Computed values

a-Ta$_{2}$O$_{5}$ (4.7 OH/nm²), reaction O-H* + Mo(MeCp)(CO)2(NO) → O-Mo(CO)2(NO)* + MeCpH (Mo(MeCp)(CO)2(NO) = dicarbonyl(methylcyclopentadienyl)(nitrosyl)molybdenum), slab cell with a surface area of 1.27 nm² by optB88-vdW//r2SCAN+rVV10 (remark: r2SCAN+rVV10 missed its lab check on barriers; one patch of a glass that a learned potential made; the slab has a lower form) -> activation barrier from the adsorbed state 1.16 eV, E$_{TS}$ − E(separated reactants) -0.27 eV
bare TiN(100) slab, reaction LaCp3 → C15H14La* + H* (by C-H scission, on the surface's metal atoms; LaCp3 = tris(cyclopentadienyl)lanthanum) at a full inhibitor layer of aniline (bound by aniline → C6H6N* + ½ H2; 4.5 per nm²), less one molecule per cell,, slab cell with a surface area of 1.78 nm² by r2SCAN+rVV10 (remark: not checked against measurements) -> E$_{TS}$ − E(separated reactants) 0.07 eV, activation barrier from the adsorbed state 1.03 eV, change in transition-state energy on inhibition, inhibited minus uninhibited, most favourable site on each surface 0.20 eV